DFT results

According to HSE06 + spin-orbit coupling, valence-band holes in HgMgP4Sn2 (I-4, #82) has a peak thermoelectric power factor per relaxation time at 300 K for a thermopower magnitude of 100 μV/K or more of 13 ×10¹⁰ W/(m K² s).
At the r²SCAN level, BaO8P2Pt (C2/m, #12) shows an average frequency weighted by the Ba partial VDOS of 89 cm^-1, an average frequency weighted by the Pt partial VDOS of 203 cm^-1, an average frequency weighted by the P partial VDOS of 633 cm^-1 and an average frequency weighted by the O partial VDOS of 521 cm^-1.
At the HSE06 + spin-orbit coupling level, free carriers (electrons) in AgSe4Sn2Y (P2/m, #10) shows a Seebeck coefficient (1e+18 cm⁻³ doping, 300 K) of -402 μV K⁻¹, a Seebeck coefficient (1e+19 cm⁻³ doping, 300 K) of -230 μV K⁻¹, a Seebeck coefficient (1e+20 cm⁻³ doping, 300 K) of -121 μV K⁻¹ and a Seebeck coefficient (1e+21 cm⁻³ doping, 300 K) of -54 μV K⁻¹.
At the r2SCAN+rVV10 level, Se2Sn (R-3m, #166) (remark: without LO-TO splitting) shows an ω_max(Γ) of 252 cm^-1.
At the HSE06 + spin-orbit coupling level, InSSb (C2/m, #12) shows a Seebeck coefficient along the maximum-conductivity direction at zero doping and T = 900 K of -136 μV K⁻¹, an intrinsic S at T = 900 K along the principal axis with the second-largest σ of -437 μV K⁻¹ and a thermopower S at 900 K (undoped, direction of third-highest electrical conductivity) of -658 μV K⁻¹.
According to r2SCAN+U, rhodonite (MnO3Si) (P-1, #2) (for T = 300 K) has a κ_ph of 2.1 W/mK, a lattice contribution to thermal conductivity in the isotopically pure limit of 2.1 W/mK, a κ_ph with boundary scattering for 100 nm grains of 1.8 W/mK, a lattice contribution to the thermal diffusivity of 0.85 mm²/s, a C_V of 2.44 MJ/(m³ K) and a heat-capacity-weighted anharmonic linewidth (% of frequency) of 3.0.
According to r²SCAN, rock salt SSc (Fm-3m, #225) has an average linear thermal expansion coefficient at 300 K of 13.1 ppm/K, an average linear thermal expansion coefficient between 300 and 1000 K of 14.2 ppm/K, a direction-averaged linear thermal expansivity at 300 K from a full quasi-harmonic calculation of 14.1 ppm/K, an electronic contribution to the thermal expansion coefficient of 0.2 ppm/K, a mode-averaged Grüneisen parameter ⟨γ⟩ at T = 300 K of 1.90 and a (∂P/∂T)_V at 300 K of 4.1 MPa/K.
At the HSE06 + spin-orbit coupling level, valence-band holes in CaO4Rh2 (Pnma, #62) (remark: The holes are so heavy that they may hop rather than move in bands, which the calculation assumes) shows a maximum power factor divided by relaxation time at 300 K of 9.6 ×10¹⁰ W/(m K² s), a maximum power factor divided by relaxation time at 600 K of 13 ×10¹⁰ W/(m K² s) and a maximum power factor divided by relaxation time at 900 K of 12 ×10¹⁰ W/(m K² s).
According to r2SCAN + spin-orbit coupling, free carriers (electrons) in AlF3 (Im-3, #204) has a maximum power factor divided by relaxation time at 300 K of 3.1 ×10¹⁰ W/(m K² s), a maximum power factor divided by relaxation time at 600 K of 8.7 ×10¹⁰ W/(m K² s) and a maximum power factor divided by relaxation time at 900 K of 16 ×10¹⁰ W/(m K² s).
According to r2SCAN+rVV10, romarchite (OSn) (for T = 300 K) (remark: Its ground state's k-mesh showed a gap that its calculated bands lack, so these runs had an insulator's smearing and k-points, and their numbers may be far off) has a size of cubic forces relative to harmonic forces in per cent for classical thermal motion of 17, a four-phonon scattering as a percentage of all scattering of heat-carrying phonons of 6 and a wave-like tunneling share of κ_L in percent of 2.
According to r2SCAN + spin-orbit coupling, valence-band holes in Ag2GeS3SeSr (P1, #1) (remark: The undoped crystal's own electrons and holes change the coefficient by 10 μV/K or more up to 10¹⁸ per cm³ at 900 K, and the second set's often at heavier doping and lower temperature too. Those values hang on the gap, and on giving electrons and holes the same relaxation time. r2SCAN usually makes a gap too narrow. HSE06 gives these bands a gap of 1.25 eV) has a Seebeck coefficient (1e+18 cm⁻³ doping, 600 K) of 485 μV K⁻¹, a Seebeck coefficient (1e+19 cm⁻³ doping, 600 K) of 290 μV K⁻¹ and a Seebeck coefficient (1e+20 cm⁻³ doping, 600 K) of 120 μV K⁻¹.
At the r2SCAN + spin-orbit coupling level, Ba3N6Si2Sr2 (C2/c, #15) shows an intrinsic thermopower at 900 K of -645 μV K⁻¹.
According to r2SCAN+rVV10, CdCN3H6I3 (Cc) has a calculated E_g (nonpolar reference) of 3.20 eV.
According to r2SCAN+U, Fe6O13Sr4 (Iba2, #45) has a ΔH_f of -2.23 eV per atom.
According to r²SCAN, O15Sr5Ta4 (P-3c1, #165) has a wavenumber of the most intense infrared band of 205 cm^-1, a highest infrared intensity among the vibrational modes of 3932 km/mol, a total IR intensity of 27388 km/mol and a highest longitudinal-optic (LO) polar mode frequency of 876 cm^-1.
At the HSE06 + spin-orbit coupling level, holes in HgCd2Se3 (Cc) shows a Seebeck coefficient (1e+18 cm⁻³ doping, 900 K) of 529 μV K⁻¹, a Seebeck coefficient (1e+19 cm⁻³ doping, 900 K) of 459 μV K⁻¹, a Seebeck coefficient (1e+20 cm⁻³ doping, 900 K) of 269 μV K⁻¹ and a Seebeck coefficient (1e+21 cm⁻³ doping, 900 K) of 116 μV K⁻¹.
At the HSE06 + spin-orbit coupling level, free carriers (electrons) in Ba2LaO6Ta (P21/c, #14) shows a Seebeck coefficient (1e+18 cm⁻³ doping, 900 K) of -731 μV K⁻¹, a Seebeck coefficient (1e+19 cm⁻³ doping, 900 K) of -533 μV K⁻¹, a Seebeck coefficient (1e+20 cm⁻³ doping, 900 K) of -337 μV K⁻¹ and a Seebeck coefficient (1e+21 cm⁻³ doping, 900 K) of -160 μV K⁻¹.
According to r²SCAN, La2O8S2Ta3 (Pnnm, #58) (for T = 600 K) has a 50% thermal conductivity accumulation frequency at 100 nm grain size of 57 cm^-1 and a 90% thermal conductivity accumulation frequency at 100 nm grain size of 346 cm^-1.
According to r2SCAN + spin-orbit coupling, free carriers (electrons) in Ge2N3Na (Cmc21, #36) has a maximum power factor divided by relaxation time at 300 K of 2.2 ×10¹⁰ W/(m K² s), a maximum power factor divided by relaxation time at 600 K of 6.0 ×10¹⁰ W/(m K² s) and a maximum power factor divided by relaxation time at 900 K of 11 ×10¹⁰ W/(m K² s).
At the HSE06 level, the Nb 3d5/2 photoelectron line of BaNb2O6 (Pbam, #55) shows an E_B referred to the valence-band maximum (VBM) of 203.21 eV.
At the r2SCAN + spin-orbit coupling level, free carriers (electrons) in BeH4Li2 (P21/c, #14) shows a maximum power factor divided by relaxation time at 300 K of 3.7 ×10¹⁰ W/(m K² s), a maximum power factor divided by relaxation time at 600 K of 10 ×10¹⁰ W/(m K² s) and a maximum power factor divided by relaxation time at 900 K of 16 ×10¹⁰ W/(m K² s).
According to r2SCAN + spin-orbit coupling, valence-band holes in In2O7P2 (P21/c, #14) (remark: The holes are so heavy that they may hop rather than move in bands, which the calculation assumes) has a maximum power factor divided by relaxation time at 300 K of 7.0 ×10¹⁰ W/(m K² s), a maximum power factor divided by relaxation time at 600 K of 9.9 ×10¹⁰ W/(m K² s) and a maximum power factor divided by relaxation time at 900 K of 11 ×10¹⁰ W/(m K² s).
According to r2SCAN + spin-orbit coupling, valence-band holes in BaO10Sc2Si3 (P21/m, #11) (remark: The holes are so heavy that they may hop rather than move in bands, which the calculation assumes) has a Seebeck coefficient (1e+18 cm⁻³ doping, 600 K) of 779 μV K⁻¹, a Seebeck coefficient (1e+19 cm⁻³ doping, 600 K) of 580 μV K⁻¹, a Seebeck coefficient (1e+20 cm⁻³ doping, 600 K) of 382 μV K⁻¹ and a Seebeck coefficient (1e+21 cm⁻³ doping, 600 K) of 187 μV K⁻¹.
At the r²SCAN level, Al3Zn (R-3m, #166) shows an EPC constant λ of 0.44, a relative contribution of the three lowest phonon branches to λ of 28 %, a superconducting critical temperature T_c of 0.72 K, an anisotropic superconducting transition temperature of 0.75 K, a T_c^McMillan of 0.88 K and an Allen–Dynes T_c of 0.89 K.